Compound & Symmetry & Case & Method & Remark & Result \\
\hline
monoclinic gallium sesquioxide & - & complex of a substitutional Ge impurity at the Ga site and a substitutional C impurity at the O site, in its lowest form at each charge & r²SCAN & the supercell may bias an open shell's anisotropy; not checked against measurements & slope of the formation energy with tensile biaxial strain in the (001) plane (charge 0) -114 meV/%; slope of the formation energy with tensile strain under uniaxial stress along [100] (charge 0) -20 meV/% \\
GaAs & F-43m & Ti on Ga's site at the As core of the 90° Shockley partial, Burgers vector 1/6⟨112⟩, line along ⟨110⟩, glide plane (111), core structure: glide set, with the double-period reconstruction, one defect per 16.0 Å of line & r²SCAN & not checked against measurements & transition level above the bulk valence band (+1/0, in the bulk) 0.37 eV \\
Ru(0001) with one fcc-bound H atom per top-layer Ru atom & - & C atom (in C12H33HfN4, which has no bond to the surface; bonded to 2 H, N and C; C-N 1.46 Å, C-C 1.51 Å) of reacted Hf(NEtMe)4 (turned into C12H33HfN4 (with H from the slab, with no bond to the surface)), coverage 0.63 per nm² & RPBE ΔSCF on r2SCAN+rVV10 geometries & its lab check passed, but had no case like this; other products may be lower; the hole is probably overscreened in this small cell & core-level C 1s binding energy (from the Fermi level, calibrated to one measured line) 286.02 eV \\
(101)-oriented alpha-cristobalite SiO2 with 4.9 Q3 Si-OH surface sites per nm² & - & band of the Hf-O stretch of OH bonded to Hf (mixed with the bend of OH bonded to Hf; the 2nd highest in wavenumber of 3 such; one mode per cell) at the reacting site before the step Hf-O-H* + TiCl4 → Hf-O-TiCl3* + HCl (earlier: HfCl4 binds at O-H and loses Cl as HCl, then H2O replaces the grafted group's Cl with OH, releasing HCl (three times)), 1.6 nm² cell & r2SCAN+rVV10 & less sure, as it couples to atoms that were held & share of the named motion in the band 51 % \\
interstitial carbon near the 4H-SiC(11-20)/SiO2 interface & - & 4.6 Å into the amorphous SiO2 from interface 2, bonded to 1 O + 1 Si at charge +2, bonded to 1 O + 2 Si at charge -2, Fermi level at the VBM of 4H-SiC, against graphite & r²SCAN & one site in one model; includes a wider rearrangement of the stack; its rebonding leaves an atom further out short of a bond; not converged with the cell's size; not checked against measurements & formation energy (charge +2) 3.49 eV \\
tetragonal SrTiO3 & I4/mcm & Au on Ti's site, charge -2, spin 1/2, about C1 symmetry, nucleus: Ti with 6 O at 1.84 to 2.07 Å, 3.87 Å from the atom with the most spin & r2SCAN on HSE06 geometries & hardly checked against measurements for such a metal; this charge is never the stable one; some of the distortion may be the host's own; in a test radical the isotropic part was over 25% off the all-electron value & isotropic ⁴⁷Ti hyperfine coupling a -7.45 MHz; axial ⁴⁷Ti hyperfine coupling b (A∥ = a + 2b) -1.36 MHz \\
β-Si3N4(0001) (6.0 NH2/nm², 6.0 NH/nm²) & - & N atom (in C9H17N2Zr; bonded to 2 C and Zr; accepting an H bond from N; one of 2 alike) of the adsorbed product of the step N-H* + ZrCp(NMe2)3 → N-Zr(C5H5)(NMe2)2* + HNMe2, coverage 0.67 per nm² & HSE06 ΔSCF on r2SCAN+rVV10 geometries & not checked against measurements; the product may have lower forms & core-level N 1s binding-energy shift (relative to N bonded to 2 C and Zr in gaseous ZrCp(NMe2)3, a mean over 3 such atoms) -0.95 eV \\
bare Mo(110) surface & - & gain peak (mostly the symmetric N-H stretch of NH2 bonded to two Mo) in the infrared difference spectrum (after less before, reacting groups only, field normal to the surface, 20 cm-1 line width) of the step NH3 → NH2* + H* (NH3 dissociates at a bond to H), 1.1 nm² cell & r2SCAN+rVV10 & not checked against measurements; the product may have lower forms & infrared intensity gained (per cell, as that of one line of the same height) 1.7 km/mol \\
surface reaction Ir(CH2CHCH2)3(ads) + O(ads) → Ir(CH2CHCH2)2(CH2CHCH)(ads) + OH(ads) on Ir(211) bearing 7.7 preadsorbed O per nm² & - & 1.82 nm² cell & optB88-vdW//rev-vdW-DF2 & the same calculation in rev-vdW-DF2 missed its lab check on clean surfaces' barriers; a lower path, on which other bonds change too, may exist & activation barrier from the separately adsorbed reactants 1.55 eV \\
surface dissociation step CH3F* + * → CH3* + F* on Co/Si-terminated CoSi2(110) & - & - & rev-vdW-DF2 & this method missed its lab check & activation barrier from the adsorbed reactant 0.85 eV; energy of the transition state relative to the gas-phase reactant 0.58 eV \\
thermal ALD of NiAl on Al-terminated NiAl(100) from Ni(dmap)2, then Al(CH3)3 & - & doses: 10 Pa for 2 s then 100 Pa for 10 s, with 5 s purges, dmap: 1-dimethylamino-2-propoxide & a mean-field microkinetic model on optB88-vdW//rev-vdW-DF2 (worse than guessing on published processes) & this model missed its lab check; growth from the precursor alone may be false; the precursor already loosens a ligand as it lands; the model has no sink for the precursor's carbon, so any that stays limits growth; saturation is unsure, as dense layers rebuild the surface; no growth of NiAl, with solid C favoured; that may be false, as this functional puts deposition too far uphill; a gap in growth may be false, as a full layer can jam in the model & net Al growth per cycle (200 °C) 0.025 atoms/nm²; net Ni growth per cycle (200 °C) 0.00 atoms/nm² \\
bare AlN(10-10) & - & ordered monolayer of the carboxylic acid C12H25NO2 (R-COOH → RCOO* + H*, R = 11-aminoundecyl, H* on a surface anion), 2.59 molecules per nm², 2 per cell & rev-vdW-DF2 & this kind of calculation missed its lab check & monolayer thickness (from the uncoated surface's top atom to the molecules', not counting H) 9.4 Å \\